First-principles data

CeAu2Mg (space group Fm-3m) was studied in PET-OMat-S (machine-learned potential), where its formation energy equals -0.68 eV atom⁻¹.
Within PBEsol, ZrTi2C (space group #65) is found to have a formation energy of -0.46 eV atom⁻¹.
Within rev-vdW-DF2, Pt3S4Se2 (space group #156) is found to have a formation energy of -0.48 eV atom⁻¹.
Within PET-OMAD-S (machine-learned potential), BaPtCu4 (space group P-6m2) is found to have a formation energy of -0.13 eV atom⁻¹.
MgYAuCu (space group #216) was studied in r2SCAN, where its formation energy equals -0.50 eV atom⁻¹.
Within r2SCAN, Li2NaTa3O9 (space group #164) is found to have a formation energy of -2.82 eV atom⁻¹.
Within SevenNet-l3i5 (machine-learned potential), LaCuGa2Al (space group Imm2) is found to have a formation energy of -0.56 eV atom⁻¹.
Within LDA, Zr3CoZn2 (space group #123) (remark: not the ground state; doubtful: it includes the strain energy of another functional's geometry) is found to have a formation energy of -0.29 eV atom⁻¹.
Cs2Mg2AsSb (space group #99) was studied in PET-MAD-S 1.6 (machine-learned potential), where its formation energy equals -0.78 eV atom⁻¹.
Within vdW-DF-C09, PtCoGeSi (space group Pmn21) (remark: doubtful: it includes the strain energy of another functional's geometry) is found to have a formation energy of -0.46 eV atom⁻¹.
Zn2LaCu (space group #216) was studied in r2SCAN, where its formation energy equals -0.18 eV atom⁻¹.
CoNi (space group #221) was studied in HSE06, where its formation energy equals -0.05 eV atom⁻¹.